DFT results

potassium gallium selenide (K3GaSe3) (space group P21/c) | DFT (PBE) | distance from potassium to the closest atom in its first coordination shell: 3.279 Å | maximum distance from K to its first-shell neighbors: 4.201 Å
potassium cobalt oxide (KCoO2) (space group I-4) | DFT (PBE) (remark: doubtful: the cell may not be fully relaxed) | distance from potassium to the closest atom in its first coordination shell: 2.770 Å | maximum distance from K to its first-shell neighbors: 2.778 Å
potassium tantalum niobium oxide (K2TaNbO6) (space group Pm), -2.25% biaxial strain in the (001) plane | DFT (PBEsol) (remark: doubtful) | distance from potassium to the closest atom in its first coordination shell: 2.729 Å
K6Si2O7 (space group P21/c) | r2SCAN meta-GGA | distance from potassium to the closest atom in its first coordination shell: 2.627 Å | maximum distance from K to its first-shell neighbors: 2.934 Å